{"compound": "TiAl (titanium monoaluminide)", "space_group": "P4/mmm", "system": "L1_0, shear on (001) along [110] with the remaining stress components relaxed to zero", "method": "DFT-r2SCAN", "remark": "run without spin, though a magnetic state lies lower at the highest stress", "relative volume change at 1.4% shear strain [%]": 0.0, "relative volume change at 3.5% shear strain [%]": 0.1, "relative volume change at 7% shear strain [%]": 0.5, "relative volume change at 10.5% shear strain [%]": 1.0, "relative volume change at 14% shear strain [%]": 1.7, "relative volume change at 17.5% shear strain [%]": 2.6}
{"compound": "monoclinic hafnium(IV) oxide", "system": "H interstitial defect next to In substituting for Hf, charge -1, spin 1/2, about C1 symmetry, nucleus: Hf with 7 O at 2.05 to 2.23 Å, 3.35 Å from the atom with the most spin", "method": "DD-PBE0 on HSE06 geometries", "remark": "hardly checked against measurements for such a metal; this charge is never the stable one; the orbital term is left out, and may be large; the isotropic part lacks core polarization", "¹⁷⁷Hf Fermi contact hyperfine interaction [MHz]": 18.2, "¹⁷⁷Hf anisotropic hyperfine parameter b (A∥ = a + 2b) [MHz]": -0.92}
{"compound": "Cu (copper)", "space_group": "Fm-3m", "system": "random distribution of Ag on the Cu sublattice, 25.0 defects per 100 lattice sites", "method": "r2SCAN on PBEsol geometries", "electronic density of states at the Fermi energy, N(EF) [states/(eV atom)]": 0.28}
{"compound": "V2N (divanadium nitride)", "space_group": "P-31m", "system": "Pt interstitial defect", "method": "optB86b-vdW on r2SCAN geometries", "remark": "not checked against measurements", "Pt defect formation energy (reference: elemental bulk Pt) [eV]": 4.60}
{"compound": "a-InGaO (In:Ga = 2:1)", "system": "O atom (bonded to 3 In and 1 Ga; 3.38 Å from the defect) at an O vacancy (charge +2; the missing O was bonded to 4 In; nearest metals In at 2.1 Å, In at 2.2 Å, In at 2.4 Å, In at 2.7 Å and In at 3.2 Å)", "method": "HSE06 on r2SCAN geometries", "remark": "such values missed their lab check; a learned potential made the glass", "¹⁷O C_Q [MHz]": -1.69}
{"compound": "(01-12)-oriented InF3 surface", "system": "ligand transfer F* + HCOOH → HCOO* + HF, which hands HCOO to a top In atom (originally bonded to 6 F), 1.17 nm² slab cell", "method": "r2SCAN+rVV10", "remark": "this method missed its lab check on barriers; a lower path may exist; the barrier may be largely the molecule's release from another site", "forward activation barrier starting from the adsorbed reactant [eV]": 1.00, "TS energy relative to separated reactants [eV]": -0.19, "ETS − E_products(ads) [eV]": 0.26}
{"compound": "dissociation of adsorbed CHCCHCHO into adsorbed CHCHCCH and O on Rh(100)", "method": "rev-vdW-DF2", "length of the breaking C-O bond in the transition state [Å]": 2.26, "rigid-slab imaginary frequency at the first-order saddle point, given as a positive number [cm⁻¹]": 248, "net QTAIM charge on the adsorbate in the transition state [e]": -1.01, "ZPE(TS) − ZPE(reactant state) [eV]": -0.08}
{"compound": "monoclinic ZrO2", "space_group": "P21/c", "system": "C on O's site next to Sc on Zr's site, charge 0, spin 1/2, on the O site with 3 Zr at a mean 2.09 Å, about C1 symmetry, nucleus: Zr with 6 O at 2.04 to 2.34 Å and 1 C at 2.41 Å, 2.41 Å from the atom with the most spin", "method": "DFT-HSE06", "remark": "this charge is never the stable one; the isotropic part is numerically unsure by about 3 MHz; the isotropic part lacks core polarization", "a_iso(⁹¹Zr) [MHz]": -17.0}
{"compound": "low-density a-InGaZnO4 (ρ = 4.75 g/cm³)", "system": "O atom (bonded to 1 Ga and 2 Zn; 3.59 Å from the defect) at an O vacancy (charge 0; the missing O was bonded to 2 In and 1 Ga; nearest metals In at 1.5 Å, Ga at 1.7 Å, Zn at 2.5 Å, In at 2.7 Å and Ga at 3.0 Å)", "method": "DFT-r2SCAN", "remark": "not checked against measurements; a learned potential made the glass; includes a lasting rearrangement of the glass; with the core hole its sign may differ", "O 1s binding energy shift without final-state effects, relative to the O average in the defect-free film [eV]": -0.83, "initial-state ΔBE(O 1s) vs. the same atom without the defect [eV]": 0.01}
{"compound": "Ta3N5", "space_group": "Cmcm", "system": "Be on Ta's site, on the 8f site with 6 N neighbours at a mean 2.09 Å, with the pure elements as reservoirs", "method": "r2SCAN with HSE06 band edges", "remark": "not checked against measurements", "formation energy with the Fermi level at midgap [eV]": 4.87, "preferred defect charge q with the electron chemical potential at mid-gap [e]": 1}
{"compound": "hexagonal SiC (4H, P6₃mc) containing 3.8×10²⁰ Bi atoms/cm³ in place of 0.781% of the Si atoms", "system": "neutral dopant in a periodic supercell, quasi-cubic site with 4 C neighbors, undoped r2SCAN lattice parameters, 3m site symmetry, without SOC", "method": "TASK on r2SCAN geometries", "remark": "not checked against measurements; another form is close in energy, and other methods may prefer it", "magnetic moment per dopant atom [μB]": 0.82, "site-projected magnetic moment of Bi [μB]": 0.13, "local magnetic moment on the neighbors of Bi [μB]": 0.31}
{"compound": "amorphous GeS2", "system": "reaction Ge-S + HBr → Ge-Br + H-S of one molecule with one Ge-S bond, at one 2.27 Å bond picked as typical, with the attacked Ge bonded to 4 S, and the leaving S to 2 Ge at an angle of 82° to the bond", "method": "r2SCAN on r2SCAN+rVV10 geometries", "remark": "not checked against measurements; a learned potential made the glass", "insertion energy of the intact molecule from the gas phase to a site beside the bond in the empty glass [eV]": -0.03}
{"compound": "β-trisilicon tetranitride", "system": "Ag substituting for Si, charge -1, spin 1, about Cs symmetry, nucleus: Si with 4 N at 1.64 to 1.75 Å, 3.0 Å from the atom with the most spin, mean of 2 alike", "method": "DFT-HSE06", "remark": "the isotropic part lacks core polarization", "weakest principal silicon-29 hyperfine coupling [MHz]": 2.97, "intermediate-magnitude principal value of the ²⁹Si hyperfine tensor [MHz]": 3.84, "largest-magnitude principal value of the ²⁹Si hyperfine tensor [MHz]": 4.17}
{"compound": "cubic Y2O3", "space_group": "Ia-3", "system": "Ti on Y's site, in its lowest form at each charge", "method": "DFT-r2SCAN", "remark": "the supercell may bias an open shell's anisotropy; not checked against measurements", "slope of the defect formation energy versus biaxial strain in the (001) plane (tensile positive) for charge state 0 [meV/%]": 99, "dE_f/dε for uniaxial stress ∥ [110] (ε > 0 in tension, q = 0, min. over orientations) [meV/%]": 37, "strain derivative of the defect formation energy for uniaxial stress along [110] (tensile strain positive), charge state 0, maximum over defect orientations [meV/%]": 43}
{"compound": "GaF3(01-12) with one added GaF3 unit", "system": "ligand transfer F* + HCl → Cl* + HF, which hands Cl to the added Ga atom (originally bonded to 6 F), 2.01 nm² cell", "method": "rev-vdW-DF2//r2SCAN+rVV10", "remark": "not checked against measurements", "ΔE_ads before reaction (negative if bound) [eV]": -0.22, "overall reaction energy for the lowest-energy surface structure found, separated reactants to separated products [eV]": -0.34}
{"compound": "NbSi2 (niobium disilicide)", "space_group": "P6222", "system": "free-standing wire, 0.87 nm across and running along [0001],, wire stoichiometry Nb9Si18, 27 atoms in the 1D unit cell", "method": "DFT-r2SCAN", "remark": "this method missed its lab check on elements' work functions; partly reconstructed from the ideal cut; magnetic here, unlike the bulk, perhaps spuriously", "workfunction ϕ [eV]": 4.24}
{"compound": "reaction of HCl with InF2(H2O)–OIn(OH)2(H2O) (model compound for In2O3) that cleaves the In–O linkage in aqueous solution", "system": "reactants plus 3 explicit H2O, preformed etchant complex conc. 1 M, incoming group attaches to the metal first", "method": "LC-ωPBE-D3(BJ)/SMD//B3LYP-D4", "remark": "this method missed its lab check; includes the metal's uptake of water; the metal may hold too few waters; forms with a further bridge, which can be much lower, were left out", "Gibbs free energy change at 25 °C from the separated reactants to transition state 1 (In-Cl bond-forming step) [kJ/mol]": -74.3, "ΔG(separated reactants → intermediate) at 25 °C, with the bond still intact and a new ligand other than water on the metal [kJ/mol]": -121.4, "ΔG_TS2 relative to the free reactants (In-O breaking, T = 25 °C) [kJ/mol]": -85.7, "ΔG(separated reactants → product complex) at 25 °C [kJ/mol]": -99.5}
{"compound": "excess Ge atom dissolved in OSG (SiCOH) with 1 methyl : 3 Si", "system": "q = 0, average of the lowest-energy sites of the cells", "method": "HSE06 on r2SCAN geometries", "remark": "not checked against measurements; the glass is a bond-switching model", "solution energy (atomic Ge reference) [eV]": -1.56}
{"compound": "thermal atomic layer deposition of Mo5Si3 from MoCl5 followed by SiH3CH3 on the Si-terminated Mo5Si3(110) surface", "system": "doses: 10 Pa for 2 s then 100 Pa for 10 s, with 5 s purges", "method": "a mean-field microkinetic model on rev-vdW-DF2 (worse than guessing on published processes)", "remark": "this model missed its lab check; some by-products' volatility is assumed; saturation is unsure, as dense layers rebuild the surface; no growth of Mo5Si3, with solid C favoured; that may be false, as this functional puts deposition too far uphill", "net growth per cycle (GPC) of Mo at 200 °C [atoms/nm²]": 0.00, "net growth per cycle (GPC) of Si at 200 °C [atoms/nm²]": 0.00, "net growth per cycle (GPC) of Mo at 300 °C [atoms/nm²]": 0.00, "net growth per cycle (GPC) of Si at 300 °C [atoms/nm²]": 0.00, "net growth per cycle (GPC) of Mo at 400 °C [atoms/nm²]": 0.00, "net growth per cycle (GPC) of Si at 400 °C [atoms/nm²]": 0.00}
{"compound": "Si2Cl6 adsorbed on Si-terminated CoSi2(111) with 2.7 EtCp groups per nm² adsorbed beforehand", "system": "slab cell with a surface area of 1.49 nm²", "method": "rev-vdW-DF2", "remark": "this method missed its lab check on clean surfaces; the clean surface's cell may differ in width", "change in adsorption energy relative to the clean surface (positive = weaker binding) [eV]": 0.07}
{"compound": "interstitial H in amorphous In-Ga-Mg oxide (In:Ga:Mg = 1:1:1)", "system": "154-atom sample no. 4", "method": "HSE06 + transition-state theory with r2SCAN prefactors", "remark": "a learned potential made the glass; the activation energy is too high, to judge by measurements on In-Ga-Zn oxides", "Ea of defect diffusion in charge state +1, 100–400 °C [eV]": 1.43, "lg(D0 / cm² s⁻¹), charge state +1, Arrhenius fit over 100–400 °C": -0.5}
{"compound": "cyclopentadiene adsorbed on Ir(100)", "method": "detailed balance with unit sticking on r2SCAN+rVV10//rev-vdW-DF2", "remark": "the same calculation in rev-vdW-DF2 missed its lab check on binding energies", "log10 k_des(200 °C) in s⁻¹": -17.5, "log10 k_des(300 °C) in s⁻¹": -11.2, "log10 k_des(400 °C) in s⁻¹": -6.8}
{"compound": "two-Si-backed N dangling-bond trap near the Si3N4-on-Si(001) interface", "system": "1.6 Å into the amorphous Si3N4 from interface 1, total charge +1, reaction: N-H → bare N + H in a nearby bond", "method": "DFT-HSE06", "remark": "one path at one site in one model; the bonds that change differ from those named; a carrier stays in the bands, so the reacting atoms have another charge; not checked against measurements", "activation barrier in the forward direction [eV]": 2.44}
{"compound": "reaction Co(CH3CH(CH3)NCHCHNC(CH3)CH3)(iPr-dad)* → Co(iPr-dad)* + CH3CH(CH3)NCHCHNC(CH3)CH3* on Al/Co-terminated CoAl(110)", "system": "iPr-dad: 1,4-diisopropyl-1,4-diazabutadiene", "method": "harmonic transition-state theory on optB88-vdW//rev-vdW-DF2", "remark": "the same calculation in rev-vdW-DF2 missed its lab check on barriers; the program warned about an electronic state; the barrier may be far too high, as the path may not begin at the reactant's lowest pose", "log10 of the forward rate constant in s⁻¹ at 200 °C": 3.2, "log10 of the forward rate constant in s⁻¹ at 300 °C": 4.9, "log10 of the forward rate constant in s⁻¹ at 400 °C": 6.2}
{"compound": "I41/amd TiO2 (anatase) as a freestanding (101) slab 6 cation layers thick", "system": "2×1 in-plane supercell, bare slab, 2 Al replacing Ti plus 1 O vacancy in a 39 Å² cell, dopants in the topmost cation layer", "method": "PBEsol on r2SCAN+rVV10 geometries", "remark": "not checked against measurements", "solution energy (taking up corundum and giving off rutile TiO2) [eV per Al]": 0.801, "ΔE_vac(doped) − ΔE_vac(undoped) with ΔE_vac taken as dopant-side face minus far face [eV]": -0.48}
{"compound": "diffusion of the interstitial O along the coincidence interface of C54 TiSi2(001) with Ti-terminated TiN(111)", "system": "7 surface cells matched to 19, twisted by 4.2°, TiN under -3.1% and -3.6% strain, shortest axis taken as a and longest as c", "method": "RPBE", "remark": "the same calculation in r2SCAN missed its lab check; an idealized interface; the host has moments that may be an artifact; not relaxed in its magnetic state; the interface was relaxed in a higher electronic state", "migration barrier along [110] [eV]": 1.65, "migration barrier in the plane, perpendicular to [110] [eV]": 1.65, "lowest-direction migration energy relative to bulk [eV]": 1.30, "migration barrier in the easiest direction minus the bulk's, plus the segregation energy [eV]": -1.29}
{"compound": "single Hf adatom on the Au(111) surface", "method": "DFT-PBEsol", "remark": "the same calculation in r2SCAN+rVV10 missed its lab check on metal adatoms; the adatom is metastable, as it's lower once it enters or rearranges the surface", "adatom binding energy relative to the free atom (negative = bound) [eV]": -5.529}
{"compound": "amorphous indium gallium zinc oxide with an atomic ratio of In:Ga:Zn = 4:2:3", "system": "O atom (bonded to 2 In and 2 Ga; to 1 In and 2 Ga without the defect; 3.84 Å from the defect) at an O vacancy (charge 0; the missing O was bonded to 2 In and 1 Zn; nearest metals In at 1.8 Å, Zn at 2.0 Å, In at 2.1 Å, In at 3.5 Å and Ga at 3.5 Å)", "method": "HSE06 on r2SCAN geometries", "remark": "such values missed their lab check; a learned potential made the glass", "¹⁷O C_Q [MHz]": 3.25}
{"compound": "gaseous As(NEtMe)2(OH)", "system": "name: bis(ethylmethylamino)(hydroxy)arsine", "method": "PBE0-D3(BJ)//ωB97X-D3(BJ)", "remark": "not checked against measurements; the ion is at best metastable", "AEA [eV]": -0.59, "first VDE of the corresponding monoanion [eV]": 1.15}
{"compound": "solid Cr(C7H8)(C7H5N) (C7H8 has SMILES Cc1ccccc1, C7H5N has SMILES N#Cc1ccccc1)", "system": "molecular solid, SG Pbca, 8 f.u./cell", "method": "rev-vdW-DF2", "remark": "this method missed its lab check on differences between like compounds", "ΔZPE of sublimation [kJ/mol]": -3.5}
{"compound": "MoSi2 (moly disilicide)", "space_group": "I4/mmm", "system": "(001) cleavage through a layer of substitutional In on Si sites, C11b structure, 2.44 In per nm² or 1 per 4 primitive cells of the plane, neutral cell, cut between atomic planes 1.33 Å apart, with Si outermost on both sides, with In in the crystal before cleaving", "method": "DFT-r2SCAN", "partial charge on indium from Bader analysis [e]": 0.28, "shortest indium-silicon distance [Å]": 2.677, "sheet-normal dilatation [Å]": 0.14}
{"compound": "MgO (magnesium monoxide)", "system": "Co substituting for Mg, N↑ − N↓ equivalent to 1 μB at q = +2 and 0 μB at q = +1", "method": "DFT-r2SCAN", "remark": "the spin is unsure; a lower electronic state was found; this method missed its lab check", "(2+/1+) double donor level above the valence band [eV]": 0.09, "(2+/1+) double donor level below the conduction band [eV]": 5.61}